Within r2SCAN+rVV10, a vacuum-separated ZrO2 (211) slab containing 5 cation planes and constructed from the antipolar orthorhombic structure (space group Pbca) (indexed on a 10.1 × 5.3 × 5.1 Å cell, with 4 H2O taken up on each face per 91 Å² cell) (remark: the same calculation in HSE06 missed its lab check; sensitive to the arrangement of H; the k-mesh can miss a band edge) is found to have an IE from the bulk valence band edge (two-face mean) of 6.42 eV.

Bis(ethylcyclopentadienyl)ruthenium adsorbed on a full inhibitor layer of acetylacetone (enol) (bound by Hacac + OH* → C5H7O2* + H2O; 2.8 per nm²), less one molecule per cell, on wurtzite CoO(0001) with 5.7 bridging OH per nm² (a model of cobalt's native oxide) (1.40 nm² cell, gas at 10 Pa) was studied in transition-state theory on optB88-vdW//r2SCAN+rVV10 (remark: not checked against measurements; this method nearly closes the oxide's gap; with estimated vibrations), where its log10 of the equilibrium fractional coverage of the molecular (non-dissociated) precursor state at 250 °C, ignoring its reactions equals -5.3.

Within ωB97M-V/SMD//B3LYP-D4, the first transition state in the aqueous cleavage of the B-O bond of B(OH)2-OSi(OH)3 (a cluster model of borosilicate glass) by HCl (3 further explicit waters, etchant at 1 mol/L, its parts already together, associative path; at this point: B-Cl forms) is found to have a Wiberg bond order between the central B and the leaving O of 0.91, an IAO atomic charge at the B centre of 0.87 e, an IAO partial charge of the leaving oxygen atom of -0.87 e and a B-Cl WBO (bond being formed) of 0.33.

Within a collision-limit estimate on CCSD(T)//PBE0-D3(BJ), the gas-phase reaction P(CF3)Cl2 → PCl2 + CF3 (remark: not checked against measurements) is found to have a log10 of the upper-bound first-order rate constant (s⁻¹) in the high-pressure limit at 200 °C of -10.0, a log10 of the upper-bound first-order rate constant (s⁻¹) in the high-pressure limit at 300 °C of -4.9 and a log10 of the upper-bound first-order rate constant (s⁻¹) in the high-pressure limit at 400 °C of -1.4.